Calculated properties

zinc-blende Si0.5Ge0.5 (F-43m), Ag_Si defect, an ordered alloy, charge -1, spin 1, about C3v symmetry, nucleus: Ge with 3 Si at 2.36 to 2.37 Å and 1 Ag at 2.44 Å, 2.44 Å from the atom with the most spin by DD-PBE0 on HSE06 geometries (remark: the ground state is unsure) → Voronoi spin population of the atom 0.014 electrons
(0001) face of bare rhenium, ordered monolayer of the amine C6H7N (R-NH2 → RNH2*, R = phenyl), 3.81 molecules per square nanometre, with 2 in the computational cell by rev-vdW-DF2 (remark: not checked against measurements) → work function of the bare surface 5.30 eV